{"compound": "corundum (aluminum(III) oxide)", "system": "complex of yttrium at the aluminum position and magnesium at the aluminum position, charge state +1, total spin 1, approximate point group C1", "method": "DD-PBE0 on HSE06 geometries", "total net spin on aluminum atoms [electrons]": -0.04, "total net spin on magnesium atoms [electrons]": 0.00, "total net spin on oxygen atoms [electrons]": 2.03, "total net spin on yttrium atoms [electrons]": 0.01}
{"compound": "2H-aluminium nitride", "system": "complex of calcium at the aluminum position and boron at the aluminum position, Q = 0, S = 1/2, point group ~Cs", "method": "DFT-HSE06", "total net spin on aluminum atoms [electrons]": 0.01, "total net spin on boron atoms [electrons]": 0.00, "total net spin on calcium atoms [electrons]": 0.00, "total net spin on nitrogen atoms [electrons]": 0.99}